PET-MAD-S 1.6 (machine-learned potential) run on SnHf₄C₂As (space group No. 187), neutral hafnium vacancy (site 1 of 2), vs. pure elements, 32 atoms/cell finished: formation energy = 4.74 eV
r2SCAN run on Zn₂AuEuGe (space group No. 42) finished: net spin moment = 1.38 μB/atom
HSE06 run on Sn₂Pd₄La (space group No. 136), (100) facet, 8.0 Å thick film (remark: doubtful: it includes the strain energy of another functional's geometry) finished: surface energy σ = 0.99 J/m²
PBEsol run on SnGa₃Pt₄Sr₂ (space group No. 115), cadmium substitutional on tin, 1-in-4 replacement finished: near-Fermi-level density of states (DOS, window half-width ≈ 0.4 eV) = 0.501 states/eV per atom
PBEsol run on Fe₄Mn₃ (space group No. 139), (001) facet, 9.8 Å thick film finished: work function φ = 3.90 eV
LDA run on ReWS₄ (space group No. 8), 2D form, 2 monolayers finished: work function φ = 4.53 eV
r2SCAN+D3(BJ)+SOC run on Bi2Sb2S3Te3 (space group Pm), sheet, 1 layer finished: E_vac − E_VBM = 5.36 eV
HISS run on V5Al (space group C2/m) finished: near-Fermi-level density of states (DOS, window half-width ≈ 0.4 eV) = 0.530 states/eV per atom
HSE03 run on GaAgSc, (100)-oriented film, thickness ≈ 9 Å, indexed as {11-20} in the underlying hexagonal cell finished: near-Fermi-level density of states (DOS, window half-width ≈ 0.2 eV) = 0.574 states/eV per atom
r2SCAN+SOC run on RuPd₃La₂Ge₄ (space group No. 115) finished: near-Fermi-level density of states (DOS, window half-width ≈ 0.4 eV) = 0.464 states/eV per atom
HSE06 run on L12 Ru₃Nb, (311) facet, 4.6 Å thick film finished: near-Fermi-level density of states (DOS, window half-width ≈ 0.2 eV) = 0.794 states/eV per atom
PBEsol run on Sn₂Au₃Ge₂ (space group No. 12) finished: unit-cell parameter a = 11.69 Å, length of lattice vector b = 4.043 Å, cell length c = 7.116 Å, calculated density = 10.96 g/cm³, nearest-neighbor distance averaged over all atoms = 2.634 Å, β (conventional cell) = 118.7 deg